{"formula": "tetragonal Ag₄RhMg₅", "sg": "P4/mmm", "xc": "DFT (r2SCAN)", "mean atoms-in-molecules (AIM) charge on Mg [e]": 1.56, "mean atoms-in-molecules (AIM) charge on Rh [e]": -1.98, "mean atoms-in-molecules (AIM) charge on Ag [e]": -1.45}
{"formula": "tetragonal Co₂Ti₂Sc", "sg": "P4/mbm", "xc": "DFT (r2SCAN)", "Drude plasma frequency [eV]": 2.43, "Fermi velocity vF (rms) [×10⁵ m/s]": 2.01, "ρ·λ [×10⁻¹⁶ Ω m²]": 17.9, "min. plasma freq. [eV]": 2.03, "plasma frequency along the direction where it is highest [eV]": 3.09, "figure of merit ρλ along the optimal transport axis [×10⁻¹⁶ Ω m²]": 11.1}
{"formula": "orthorhombic In₂CoY₅", "sg": "Pbam", "xc": "DFT (r2SCAN)", "number of electrons in occupied 4d states per Y atom": 2.0, "occupied Y 4d band centre relative to EF [eV]": -1.43, "number of electrons in occupied 3d states per Co atom": 7.8, "occupied Co 3d band centre relative to EF [eV]": -2.02, "number of electrons in occupied 5s states per In atom": 1.2, "occupied In 5s band centre relative to EF [eV]": -5.68}
{"formula": "orthorhombic ZnRhY", "sg": "Cmcm", "xc": "DFT (r2SCAN)", "CIE 1976 lightness": 75, "a* value": 3, "color parameter b*": 2, "CIELAB chroma C*": 3}
{"formula": "LiAsTe2", "sg": "Cc", "xc": "r2SCAN+rVV10", "average atomic basin volume of lithium from Bader analysis [Å³]": 4.1, "average atomic basin volume of arsenic from Bader analysis [Å³]": 23.1, "average atomic basin volume of tellurium from Bader analysis [Å³]": 39.9}
{"formula": "monoclinic AlIn₂Au₈", "sg": "C2/m", "xc": "DFT (r2SCAN)", "calculated Eg^SOC [eV]": 0.00}
{"formula": "monoclinic ZrHfC", "sg": "C2/m", "xc": "DFT (r2SCAN)", "Fermi-level density of states g(EF) in the presence of SOC [per eV per atom]": 0.59, "cohesive energy with SOC [eV per atom]": 7.13}
{"formula": "orthorhombic Zn₅ZrSc₂", "sg": "Amm2", "xc": "DFT (r2SCAN)", "orbital-resolved DOS at EF for Sc 3d (eV⁻¹ per Sc atom)": 0.98, "orbital-resolved DOS at EF for Zr 4d (eV⁻¹ per Zr atom)": 1.26, "orbital-resolved DOS at EF for Zn 3d (eV⁻¹ per Zn atom)": 0.017}